First-principles data

Q: What does MACE-MPA-0 (machine-learned potential) give for GeC [P3m1] ((0001) in-plane biaxial strain of -1.5%)?
A: The lowest zone-center optical phonon frequency (negative if imaginary) is 89.44 cm-1.

Task: estimate the GGA-PBE result for Ti3Sn [Pm-3m] (uniaxially strained by -1.5% along [001]).
Answer: lowest zone-center optical phonon frequency (negative if imaginary) 152.9 cm-1